When a Zn atom (neighbours O at 1.99, 2.00 and 2.13 Å; H at 1.65 Å; nearest metal Zn at 2.64 Å; 1.65 Å from the defect) at an O vacancy holding one H (charge -1; as H on metal; the missing O was bonded to 2 Ga and 2 Zn; nearest metals Ga at 1.6 Å, Zn at 1.7 Å, Zn at 2.0 Å, Ga at 2.5 Å and Zn at 3.4 Å) in a-InGaZnO4 (cooling rate 3 K/ps) is calculated with r²SCAN ΔSCF (remark: not checked against measurements; a learned potential made the glass; it may ionize in a larger cell; metals trap two of the electrons, and in HSE06 such forms are almost never as stable as charge +1; without the cell's charged background, about 0.2 eV higher per unit of positive charge), the Zn 2p binding energy relative to the average for zinc in the defect-free film is -0.19 eV. We ran HSE06 ΔSCF on r²SCAN geometries on a Zn atom (neighbours O at 1.90, 1.92 and 2.12 Å; H at 1.73 Å; nearest metal In at 2.77 Å; 1.73 Å from the defect) at an O vacancy holding one H (charge -1; as H on metal; the missing O was bonded to 1 In and 3 Zn; nearest metals Zn at 1.7 Å, Zn at 1.9 Å, In at 2.1 Å, Zn at 2.6 Å and Zn at 2.9 Å) in amorphous In-Zn oxide (In:Zn = 1:5) (remark: not checked against measurements; a learned potential made the glass; it may ionize in a larger cell; metals trap two of the electrons, and in HSE06 such forms are almost never as stable as charge +1; without the cell's charged background, about 0.2 eV higher per unit of positive charge) and found that its Zn 2p binding energy relative to the average for zinc in the defect-free film is 0.03 eV.